We ran ωB97X-D3(BJ) on the product complex of the gas-phase protolysis Nb((CH3)3CN)(N(CH3)2)3 + CH3CH(CH3)OH → Nb(CH3CH(CH3)O)((CH3)3CN)(N(CH3)2)2 + HN(CH3)2 (singlet) and found that its entropy change from the isolated reactants at 298 K and 1 bar is -192.0 J/(mol K) and its sum of Hirshfeld atomic charges Σq over the fragment from reactant 1 is 0.14 e.

We ran ωB97X-D3(BJ) on the reactant complex of the gas-phase reaction MoH2Cp2 + Si(NH2)(OSiH3)3 → MoH2(NH2)Cp + Si(OSiH3)3(cyclo[CHCHCHCHCH]) (singlet; second reactant: a molecular model of an amino group on oxide; surface modeled: silicon oxynitride) and found that its entropy change from the isolated reactants at 298 K and 1 bar is -183.0 J/(mol K) and its sum of Hirshfeld atomic charges Σq over the fragment from reactant 1 is 0.05 e.

We ran ωB97X-D3(BJ) on the reactant complex of the gas-phase ligand exchange MoHCp(CO)3 + Zn(C2H5)2 → Mo(C2H5)Cp(CO)3 + ZnH(C2H5) (singlet) and found that its entropy change from the isolated reactants at 298 K and 1 bar is -181.5 J/(mol K) and its sum of Hirshfeld atomic charges Σq over the fragment from reactant 1 is 0.08 e.

When the reactant complex of the gas-phase abstraction Ir(cod)Cp + OH → Ir(cyclo[CH2CH2CHCHCH2CHCHCH])Cp + H2O (doublet; cod: 1,5-cyclooctadiene) is calculated with ωB97X-D3(BJ), the entropy change from the isolated reactants at 298 K and 1 bar is -137.6 J/(mol K), the Ir–O distance for the extra bond between the two reactants is 2.22 Å, the Mayer bond order of the additional Ir–O bond between the two reactants is 0.69, the sum of Hirshfeld atomic charges Σq over the fragment from reactant 1 is 0.33 e and the fragment spin population of reactant 1 is 0.77.

We ran ωB97X-D3(BJ) on the reactant complex of the gas-phase ligand exchange Sn(N(CH3)2)4 + BH3 → SnH(N(CH3)2)3 + BH2N(CH3)2 (singlet) and found that its entropy change from the isolated reactants at 298 K and 1 bar is -157.9 J/(mol K) and its sum of Hirshfeld atomic charges Σq over the fragment from reactant 1 is 0.36 e.

When the RuO(NH2)F3···NH3 precursor complex on the gas-phase protolysis pathway to RuO(NH2)2F2 + HF (spin singlet) is calculated with ωB97X-D3(BJ), the entropy change from the isolated reactants at 298 K and 1 bar is -147.7 J/(mol K) and the sum of Hirshfeld atomic charges Σq over the fragment from reactant 1 is -0.26 e.

When the product complex of the gas-phase protolysis Sc(Me-amd)3 + HCl → Sc(Me-amd)2Cl + HMe-amd (singlet; HMe-amd: N,N'-dimethylacetamidine, Me-amd: N,N'-dimethylacetamidinate) is calculated with ωB97X-D3(BJ), the entropy change from the isolated reactants at 298 K and 1 bar is -154.4 J/(mol K) and the sum of Hirshfeld atomic charges Σq over the fragment from reactant 1 is 0.22 e.

We ran ωB97X-D3(BJ) on the prereactive complex in the gas-phase abstraction reaction of NiCl2 with GeH3 forming NiCl and GeH3Cl (doublet state) and found that its entropy change from the isolated reactants at 298 K and 1 bar is -132.5 J/(mol K), its Ni–Ge distance for the extra bond between the two reactants is 2.34 Å, its Mayer bond order of the additional Ni–Ge bond between the two reactants is 0.64, its sum of Hirshfeld atomic charges Σq over the fragment from reactant 1 is -0.22 e and its fragment spin population of reactant 1 is 1.12.

When the reactant-complex minimum on the gas-phase potential energy surface for the oxidative addition IrCl3 + H2O → IrH(OH)Cl3 (triplet spin state) is calculated with ωB97X-D3(BJ), the entropy change from the isolated reactants at 298 K and 1 bar is -143.4 J/(mol K), the sum of Hirshfeld atomic charges Σq over the fragment from reactant 1 is -0.28 e and the fragment spin population of reactant 1 is 1.96.

When the reactant complex of the gas-phase protolysis Sc(MeCp)3 + CH3OH → Sc(CH3O)(MeCp)2 + MeCpH (singlet; MeCpH: 1-methylcyclopentadiene) is calculated with ωB97X-D3(BJ), the entropy change from the isolated reactants at 298 K and 1 bar is -168.8 J/(mol K) and the sum of Hirshfeld atomic charges Σq over the fragment from reactant 1 is -0.13 e.

We ran ωB97X-D3(BJ) on the reactant-complex minimum on the gas-phase potential energy surface for the oxidative addition PtCl2(CO) + PH3 → PtH(PH2)Cl2(CO) (spin singlet) and found that its entropy change from the isolated reactants at 298 K and 1 bar is -157.6 J/(mol K), its Cl–P distance for the extra bond between the two reactants is 2.92 Å, its Mayer bond order of the additional Cl–P bond between the two reactants is 0.12 and its sum of Hirshfeld atomic charges Σq over the fragment from reactant 1 is -0.28 e.

When the reactant complex of the gas-phase oxidative addition Rh(MeCp) + SiHCl3 → RhH(SiCl3)(MeCp) (triplet) is calculated with ωB97X-D3(BJ), the entropy change from the isolated reactants at 298 K and 1 bar is -163.0 J/(mol K), the Rh···Cl separation in the shorter of the additional bonds joining the reactants is 2.51 Å, the Mayer BO (Rh-Cl, shorter additional reactant–reactant bond) is 0.37, the Rh···Cl separation in the longer of the additional bonds joining the reactants is 2.64 Å, the Rh-Cl Mayer bond index for the longer of the additional bonds between the reactant fragments is 0.30 and the sum of Hirshfeld atomic charges Σq over the fragment from reactant 1 is 0.10 e.

When the product complex of the gas-phase ligand exchange Pt(acac)2 + SiH2Cl2 → PtH(acac) + SiHCl2OC(CH3)(CHC(CH3)(O)) (singlet; acac: acetylacetonate) is calculated with ωB97X-D3(BJ), the entropy change from the isolated reactants at 298 K and 1 bar is -162.0 J/(mol K), the Pt–Si distance for the extra bond between the two reactants is 2.33 Å, the Mayer bond order of the additional Pt–Si bond between the two reactants is 0.82, the Pt–H distance for the extra bond between the two reactants is 1.65 Å, the Mayer bond order of the additional Pt–H bond between the two reactants is 0.54 and the sum of Hirshfeld atomic charges Σq over the fragment from reactant 1 is 0.15 e.

When the reactant complex of the gas-phase protolysis MoH2(EtCp)2 + CH3OH → MoH2(CH3O)(EtCp) + EtCpH (singlet; EtCpH: 1-ethylcyclopentadiene) is calculated with ωB97X-D3(BJ), the entropy change from the isolated reactants at 298 K and 1 bar is -145.6 J/(mol K) and the sum of Hirshfeld atomic charges Σq over the fragment from reactant 1 is 0.08 e.

When the product complex of the gas-phase reaction Al(CH3CH(CH3)O)(CH3)2 + Si(NH2)(OSiH3)3 → Al(CH3CH(CH3)O)(CH3)(NH2) + Si(CH3)(OSiH3)3 (singlet; second reactant: a molecular model of an amino group on oxide; surface modeled: silicon oxynitride) is calculated with ωB97X-D3(BJ), the entropy change from the isolated reactants at 298 K and 1 bar is -253.9 J/(mol K), the Al–O distance for the extra bond between the two reactants is 1.88 Å, the Mayer bond order of the additional Al–O bond between the two reactants is 0.58, the O–Si distance for the extra bond between the two reactants is 1.94 Å, the Mayer bond order of the additional O–Si bond between the two reactants is 0.55 and the sum of Hirshfeld atomic charges Σq over the fragment from reactant 1 is 0.23 e.

We ran ωB97X-D3(BJ) on the reactant complex of the gas-phase ligand exchange MoI4 + SiCl4 → MoClI3 + SiCl3I (triplet) and found that its entropy change from the isolated reactants at 298 K and 1 bar is -132.0 J/(mol K), its sum of Hirshfeld atomic charges Σq over the fragment from reactant 1 is -0.01 e and its fragment spin population of reactant 1 is 2.00.

We ran ωB97X-D3(BJ) on the reactant complex of the gas-phase abstraction Ir(Me-amd)(CO)2 + O → Ir(CH3NC(CH2)NCH3)(CO)2 + OH (triplet; Me-amd: N,N'-dimethylacetamidinate) and found that its entropy change from the isolated reactants at 298 K and 1 bar is -130.1 J/(mol K), its Ir–O distance for the extra bond between the two reactants is 2.05 Å, its Mayer bond order of the additional Ir–O bond between the two reactants is 0.78, its sum of Hirshfeld atomic charges Σq over the fragment from reactant 1 is 0.30 e and its fragment spin population of reactant 1 is 0.84.

When an intermediate of the gas-phase addition MoO2(acac)2 + BCl3 → MoO(BCl2O)(acac)2Cl (singlet, with both the old and the new bonds; acac: acetylacetonate) is calculated with ωB97X-D3(BJ), the entropy change from the isolated reactants at 298 K and 1 bar is -188.1 J/(mol K) and the sum of Hirshfeld atomic charges Σq over the fragment from reactant 1 is 0.28 e.

When the reactant-complex minimum on the gas-phase potential energy surface for the oxidative addition Ru(CO)4 + HF → RuHF(CO)4 (spin singlet) is calculated with ωB97X-D3(BJ), the entropy change from the isolated reactants at 298 K and 1 bar is -123.9 J/(mol K) and the sum of Hirshfeld atomic charges Σq over the fragment from reactant 1 is 0.17 e.

When the reactant complex (RC) for the ligand-exchange reaction TiH2Cl2 + AlH3 → TiH3Cl + AlH2Cl in the gas phase (spin singlet) is calculated with ωB97X-D3(BJ), the entropy change from the isolated reactants at 298 K and 1 bar is -143.8 J/(mol K), the Ti–Al distance for the extra bond between the two reactants is 2.73 Å, the Mayer bond order of the additional Ti–Al bond between the two reactants is 0.46, the H–Al distance for the extra bond between the two reactants is 1.72 Å, the Mayer bond order of the additional H–Al bond between the two reactants is 0.47 and the sum of Hirshfeld atomic charges Σq over the fragment from reactant 1 is -0.04 e.

We ran ωB97X-D3(BJ) on the reactant-complex minimum on the gas-phase potential energy surface for the oxidative addition Ru(CH2CHCHCH2)(CO)2 + CH3OH → RuH(CH2CHCHCH2)(CH3O)(CO)2 (spin singlet) and found that its entropy change from the isolated reactants at 298 K and 1 bar is -164.4 J/(mol K) and its sum of Hirshfeld atomic charges Σq over the fragment from reactant 1 is -0.16 e.

We ran ωB97X-D3(BJ) on the reactant complex (RC) for the ligand-exchange reaction InF3 + SiCl(CH3)3 → InClF2 + SiF(CH3)3 in the gas phase (spin singlet) and found that its entropy change from the isolated reactants at 298 K and 1 bar is -145.4 J/(mol K) and its sum of Hirshfeld atomic charges Σq over the fragment from reactant 1 is -0.30 e.

When the product complex of the gas-phase protolysis TaCp(CO)4 + HCOOH → Ta(HCOO)(CO)4 + CpH (spin singlet) is calculated with ωB97X-D3(BJ), the entropy change from the isolated reactants at 298 K and 1 bar is -174.4 J/(mol K) and the sum of Hirshfeld atomic charges Σq over the fragment from reactant 1 is 0.32 e.

We ran ωB97X-D3(BJ) on the reactant complex of the gas-phase ligand exchange Ni(EtCp)2 + Al(CH3)3 → Ni(EtCp)(CH3) + Al(EtCp)(CH3)2 (triplet spin state) and found that its entropy change from the isolated reactants at 298 K and 1 bar is -186.5 J/(mol K), its sum of Hirshfeld atomic charges Σq over the fragment from reactant 1 is 0.25 e and its fragment spin population of reactant 1 is 1.97.